| compound | symmetry | case | method | remark | result |
|---|---|---|---|---|---|
| oxygen-doped P6₃mc InN with 1.39% substitution on the nitrogen sublattice (4.5×10²⁰ dopant atoms/cm³) | - | periodic array of neutral dopants, at the undoped r2SCAN lattice, no spin-orbit coupling | LAK on r²SCAN geometries | the same calculation in HSE06 missed its lab check | Burstein–Moss shift ΔEBM (undoped host, rigid bands, same electron concentration) 1.280 eV; optical mass for the same number of electrons added to the frozen bands of the undoped host 0.325 m_e; unscreened plasma energy of the undoped host in the rigid-band approximation at the same electron concentration 1.37 eV |
| B_Ge point defect near the GeO2/Ge(001) interface | - | 3.6 Å into the Ge from interface 1 | HSE06 hybrid DFT | one site in one model; shallow levels aren't counted | single stable charge state over the full range of EF in the Ge gap -1 e |
| bare GaN(10-10) surface | - | ordered monolayer of the phosphonic acid C2H7O3P (R-PO(OH)2 → RPO3H* + H*, R = ethyl, H* on a surface anion), 4.06 molecules per nm², 2 per cell | BEEF-vdW on rev-vdW-DF2 geometries | not checked against measurements; protons moved, so the layer isn't quite the equation's product | energy change per molecule on reaction of the gas with the uncoated surface (negative if energy is released) -4.03 eV |
| bare Cu2O(111) | - | ordered monolayer of the carboxylic acid C12H25NO2 (R-COOH → RCOO* + H*, R = 11-aminoundecyl, H* on a surface anion), 3.23 molecules per nm², 1 per cell | rev-vdW-DF2 | not checked against measurements; a non-stoichiometric surface may be more stable; protons moved, so the layer isn't quite the equation's product; includes a rearrangement of the surface | energy change per molecule on reaction of the gas with the uncoated surface (negative if energy is released) -2.42 eV; reaction energy per unit area relative to the uncoated surface and gas-phase molecules (negative = favorable) -7.8 eV/nm² |
| amorphous mixed oxide of indium, gallium and zinc in the atomic proportions 2:1:3 | - | O atom (bonded to 2 In and 1 Zn; 3.10 Å from the defect) at an O vacancy (charge 0; the missing O was bonded to 1 In and 2 Zn; nearest metals Zn at 1.2 Å, In at 1.8 Å, Zn at 2.5 Å, Zn at 3.3 Å and Zn at 3.3 Å) | r2SCAN meta-GGA | such values missed their lab check; a learned potential made the glass | ¹⁷O NMR quadrupolar coupling parameter C_Q 5.21 MHz; quadrupolar asymmetry parameter ηQ 0.21 |
| elementary step SiH2Cl2* → SiHCl2* + H* on the Ni/Si-terminated NiSi(111) surface precovered by 1.3 iPr-amd nm⁻² | - | 1.54 nm² cell, iPr-amd: N,N'-diisopropylacetamidinate | RPBE//rev-vdW-DF2 | the saddle is mainly another motion than the bond's breaking | reverse reaction barrier with respect to separately adsorbed products 1.13 eV; transition-state energy relative to the gas-phase reactant 0.83 eV |
| monoclinic HfO2 | P21/c | Sc on Hf's site next to a vacancy of O, on the O site with 3 Hf neighbours at a mean 2.08 Å, net spin 1 μB at charge +2 and 0 μB at charge +1 | HISS | such values missed their lab check | effective vibrational quantum ħΩ at charge +2 along the generalized coordinate Q between charge states +2 and +1 29 meV; lattice relaxation energy in charge state +1, starting from the relaxed structure of charge state +2 1.61 eV; Huang–Rhys factor S for relaxation in charge state +1 from the geometry of charge state +2 44; effective vibrational quantum ħΩ at charge +1 along the generalized coordinate Q between charge states +2 and +1 33 meV; spectral width of the emission at T = 0 K (e⁻ capture, initial q = +2) 0.60 eV |
| hexagonal La2O3 | P-3m1 | Au on La's site, with the pure elements as reservoirs | r²SCAN with HSE06 band edges | not checked against measurements | formation energy (EF = Eg/2) 8.53 eV; thermodynamically stable charge state at EF = E_VBM + Eg/2 -2 e |
| a-GeS2 | - | one N2 molecule | rev-vdW-DF2 on r²SCAN+rVV10 geometries | not checked against measurements; a learned potential made the glass; in some cells the top is approximate, as no saddle converged, or one of the path's saddles is unconfirmed, so the barrier may be too low, or the energy may include a settling of the glass | median percolation barrier for permeation through 5 glass cells, each measured from the free gas 0.49 eV; median Ea for diffusion (highest transition state on the easiest route through the glass vs. the most stable site, n = 5 cells) 0.67 eV |
| α-alumina | - | Rh in an interstitial position, charge +2, spin 1/2, about Ci symmetry, nucleus: Al with 6 O at 1.80 to 2.10 Å, 2.86 Å from the atom with the most spin, mean of 2 alike | PBEsol on HSE06 geometries | the isotropic part lacks core polarization | isotropic hyperfine parameter a for ²⁷Al -2.64 MHz; b(²⁷Al) = (A∥ − A_iso)/2 0.64 MHz |
| silicon- and titanium-codoped HfO2, space group Pbcn (No. 60), cation-site fractions 6.25% Si and 6.25% Ti | - | stress-free, one quasi-random Hf28Si2Ti2O64 cell | HSE06 on r²SCAN+rVV10 geometries | not checked against measurements; the polar phase is strongly distorted | offset of the highest occupied level from that of the polar Pca2_1 phase, aligned at the anions -0.17 eV; anion-aligned conduction band edge, with the polar Pca21 phase's conduction band edge as zero 0.09 eV |
| trigonal ditantalum nitride (Ta2N) | P-3m1 | free-standing [0001] NW (diameter 0.79 nm), 18 atoms per repeat, as Ta12N6, 300 K, current along the wire | r2SCAN meta-GGA | not checked against measurements; magnetic here, unlike the bulk, perhaps spuriously; very sensitive to the Fermi level | ballistic conductance G with a rigid -0.2 eV shift of the Fermi level 1.17 G₀; ballistic conductance G with a rigid -0.1 eV shift of the Fermi level 1.01 G₀; ballistic conductance G with a rigid +0.1 eV shift of the Fermi level 0.777 G₀; ballistic conductance G with a rigid +0.2 eV shift of the Fermi level 1.16 G₀ |
| wurtzite aluminum nitride | - | complex of interstitial N and Y substituting for Al, charge +3, C1 symmetry, local vibrational mode: the 2nd highest of 2 | RPBE at r²SCAN's lattice | the structure may be metastable in r2SCAN | harmonic frequency 942 cm⁻¹ |
| Si dangling bond back-bonded to three O atoms near the interface of SiO2 on Si0.75Ge0.25(110) strained to Si | - | 4.3 Å into the amorphous SiO2 from interface 2, total charge 0, reaction: Si-H + HF → Si-F + H2 | r²SCAN + transition-state theory with a kT/h prefactor | one path at one site in one model; not checked against measurements | log10(kf/s⁻¹) with zero-point energy correction at 125 °C -5.3; log10(kf/s⁻¹) with zero-point energy correction at 400 °C 2.4 |
| ZrO2, polar orthorhombic phase (Pca21) | - | (011) film at +3% biaxial strain | r²SCAN+rVV10 | - | Q_Bader(O), mean -1.34 e |
| hexagonal pentatitanium trisilicide (Ti5Si3) | P63/mcm | Mn5Si3-type structure, in shear on (01-10) along [2-1-10], other stresses relaxed | r2SCAN meta-GGA | run without spin, though a magnetic state lies lower at the highest stress | deformation energy (21% strain in shear) 195.3 meV atom⁻¹; deformation energy (24.5% strain in shear) 262.5 meV atom⁻¹; deformation energy (28% strain in shear) 337.0 meV atom⁻¹; deformation energy (29.8% strain in shear) 375.2 meV atom⁻¹ |
| rutile tin dioxide | P42/mnm | Hg substituting for Sn, net spin 1 μB at charge +1 and 2 μB at charge 0 | DD-r²SCAN | - | configuration coordinate displacement ΔQ for the +1/0 transition 1.65 amu^½ Å; maximum ionic displacement between the +1 and 0 charge states 0.13 angstrom |
| a-MgAl2O4 | - | one Ne atom, at one cell's lowest site, centred 2.65 Å from the nearest atom of the undisturbed glass, closest contact Ne to O 2.70 Å | r²SCAN+rVV10 | not checked against measurements; a learned potential made the glass | energy of solution from the gas phase (negative if energetically favourable) -0.03 eV; ZPE correction to the solution energy 0.02 eV |
| Si(100)-(2×1), with one OH and one H on each dimer, and every OH on the same side of the row | - | band of the bend of OH bonded to Si (mixed with the Si-O stretch of OH bonded to Si; motion of the slab's own bonds; the lower in wavenumber of 2 such; one mode per cell) at the reacting site before the step O-H* + O-MoO2Cl* → (O)2MoO2* + HCl (earlier: MoO2Cl2 binds at O-H and loses Cl as HCl), 1.2 nm² cell | r²SCAN+rVV10 | - | contrib. of named motion to band 45 % |
| uncovered (0001) face of cobalt | - | C atom (in C2H6N; bonded to 3 H and N; one of 2 alike) of the adsorbed product of the step Ti(NMe2)4 → Ti(NMe2)3* + NMe2*, coverage 1.19 per nm² | r²SCAN ΔSCF on r²SCAN+rVV10 geometries | not checked against measurements; the product may have lower forms | core-level C 1s binding-energy shift (relative to C bonded to 3 H and N in gaseous Ti(NMe2)4, a mean over 8 such atoms, after adding the adsorbate-free surface's work function) -0.72 eV; initial-state part of the C 1s shift (relative to C bonded to 3 H and N in gaseous Ti(NMe2)4, a mean over 8 such atoms, after adding the adsorbate-free surface's work function) 1.52 eV; final-state (screening) part of the C 1s shift (relative to C bonded to 3 H and N in gaseous Ti(NMe2)4, a mean over 8 such atoms, after adding the adsorbate-free surface's work function) -2.24 eV |
| amorphous In-Ga-Zn oxide (In:Ga:Zn = 5:1:3) | - | O atom (neighbours Ga at 1.85 Å (which has 4 O), In at 2.15 Å (6 O), In at 2.20 Å (5 O)), defect-free, quenched sample 5, 1 eV broadening, energy scale calibrated to ZnO's measured peak | LAK with a full core hole on r²SCAN geometries | not checked against measurements; a learned potential made the glass | σ_peak (O K-edge absorption, 1st of 2 peaks) 0.90 Mb; O K-edge absorption cross section at the 2nd of 2 peaks 0.93 Mb |
| one Nb atom on free-standing graphene with a divacancy whose 4 rim atoms are alternately substituted by N and O | - | - | HSE06+rVV10 on r²SCAN+rVV10 geometries | not checked against measurements; leaving the opening costs more | Eb for penetration through the sheet, from the most stable site 2.82 eV |
| Ta(110) with 4.9 Cl per nm² on its terrace | - | etch step *TaCl2 + *Cl → TaCl3(g) (the Ta is an adatom, and takes Cl from the terrace), 1.23 nm² cell | r²SCAN+rVV10 | not checked against measurements; a higher saddle may lie on the way; the product is barely a minimum | barrier for the reverse step, starting from the adsorbed products 0.03 eV |
| hexagonal tantalum disilicide (TaSi2) | P6222 | free-standing (0001) slab, 0.22 nm thick,, 1 atomic layer, 300 K, current along [11-20] | r2SCAN meta-GGA | not checked against measurements; the relaxation wasn't fully converged; magnetic here, unlike the bulk, perhaps spuriously; the density wasn't fully converged | ballistic conductance per unit width G/W 4.19 G₀/nm; area-specific ballistic conductance G_bal/A 1.49 ×10¹⁵ S/m²; ratio of ballistic conductance per cross-sectional area to that of the bulk 3.98; conductivity normalised by its bulk value at the same constant τ 5.92; relative contribution of the majority spin channel to the total ballistic conductance 30 % |